Simulation summary

rVV10 gives Ca4H2F2Br3Cl (Fmm2) an E_form of -2.43 eV/atom.